DFT results

Task: estimate the rVV10 result for Pt2Si2S5O [Cm] (remark: doubtful: the cell and its end members may not have kept one structure).
Answer: formation energy referenced to the C2/m phases of PtSiS3 and PtSiO3 1.163 meV per atom

Task: estimate the PBEsol result for Pt2Si2SO5 [Cm] (remark: doubtful: it includes the strain energy of another functional's geometry).
Answer: formation energy referenced to the C2/m phases of PtSiS3 and PtSiO3 134.4 meV per atom